Task: estimate the PBEsol+DMFT result for intermetallic LaFe5Al7 (space group C2).
Answer: maximum long-time d-shell magnetic moment in the paramagnetic phase 1.578 μB and largest instantaneous d-electron local moment 2.214 μB

Q: What does PBEsol+DMFT give for the manganese titanium oxide MnTiO3 (space group Pnma) (remark: not the ground state)?
A: The maximum long-time d-shell magnetic moment in the paramagnetic phase is 4.833 μB and the largest instantaneous d-electron local moment is 4.850 μB.

Q: What does PBEsol+DMFT give for Sn substituting for Mg (next to 3 Ag, 4 Au, 6 Mg and 1 Rh) in intermetallic Mg4RhAu2Ag (space group R-3m) (substitution level 1/16)?
A: The maximum long-time d-shell magnetic moment in the paramagnetic phase is 0.034 μB and the largest instantaneous d-electron local moment is 0.957 μB.

Task: estimate the PBEsol+DMFT result for intermetallic Ta5Nb2 (001) (space group I4/mmm) (film 11.5 angstroms in thickness).
Answer: maximum long-time d-shell magnetic moment in the paramagnetic phase 0.201 μB, largest instantaneous d-electron local moment 1.814 μB and mass enhancement m*/m 1.068

Q: What does PBEsol+DMFT give for the copper chromium tantalum sulfide Cu2Cr3TaS8 (space group P2/m) (remark: not the ground state)?
A: The maximum long-time d-shell magnetic moment in the paramagnetic phase is 3.052 μB and the largest instantaneous d-electron local moment is 3.297 μB.

Task: estimate the PBEsol+DMFT result for a (11-20)-oriented film of tantalum titanium carbide Ta3TiC4 (thickness ≈ 8 Å, indexed as {110} in the underlying cubic cell, W substituted for the outermost Ta).
Answer: maximum long-time d-shell magnetic moment in the paramagnetic phase 0.135 μB, largest instantaneous d-electron local moment 1.535 μB and mass enhancement m*/m 1.028

Task: estimate the PBEsol+DMFT result for MgMnHfSe4 (space group Imma).
Answer: maximum long-time d-shell magnetic moment in the paramagnetic phase 4.789 μB and largest instantaneous d-electron local moment 4.811 μB

Q: What does PBEsol+DMFT give for the hafnium iron antimonide Hf5FeSb2 (space group C2/c)?
A: The maximum long-time d-shell magnetic moment in the paramagnetic phase is 0.361 μB and the largest instantaneous d-electron local moment is 1.794 μB.

Q: What does PBEsol+DMFT give for CrMo2CN2 (11-20) (space group P-6m2) (film 5.6 angstroms in thickness)?
A: The maximum long-time d-shell magnetic moment in the paramagnetic phase is 0.894 μB, the largest instantaneous d-electron local moment is 2.154 μB and the mass enhancement m*/m is 1.408.

Q: What does PBEsol+DMFT give for Mn substituting for Mg in CsCl-type MgTb (12.5% Mn doping)?
A: The maximum long-time d-shell magnetic moment in the paramagnetic phase is 3.384 μB and the largest instantaneous d-electron local moment is 3.559 μB.

Task: estimate the PBEsol+DMFT result for the (11-20) surface of TiIr2RhAl4 (space group R-3m) (6.4 Å film) (remark: not the ground state).
Answer: maximum long-time d-shell magnetic moment in the paramagnetic phase 0.548 μB, largest instantaneous d-electron local moment 1.711 μB and mass enhancement m*/m 1.207

Task: estimate the PBEsol+DMFT result for the molybdenum boride MoB (space group P21/m).
Answer: maximum long-time d-shell magnetic moment in the paramagnetic phase 0.071 μB, largest instantaneous d-electron local moment 1.718 μB and mass enhancement m*/m 1.088

Task: estimate the PBEsol+DMFT result for the calcium manganese antimonide CaMnSb2 (space group P4/nmm) (remark: not the ground state).
Answer: maximum long-time d-shell magnetic moment in the paramagnetic phase 3.824 μB and largest instantaneous d-electron local moment 3.914 μB

Q: What does PBEsol+DMFT give for a neutral Hf-on-Al antisite in intermetallic HfFe2Al (space group P4/mmm) (32-atom simulation cell)?
A: The maximum long-time d-shell magnetic moment in the paramagnetic phase is 0.454 μB and the largest instantaneous d-electron local moment is 1.710 μB.

Q: What does PBEsol+DMFT give for intermetallic RhPt (001) (space group P4/nmm) (film 7.7 angstroms in thickness)?
A: The maximum long-time d-shell magnetic moment in the paramagnetic phase is 0.160 μB, the largest instantaneous d-electron local moment is 1.312 μB and the mass enhancement m*/m is 1.152.

Task: estimate the PBEsol+DMFT result for Au substituting for Mn in Sc2MnS4 (space group C2/m) (1 in 4).
Answer: maximum long-time d-shell magnetic moment in the paramagnetic phase 4.711 μB and largest instantaneous d-electron local moment 4.742 μB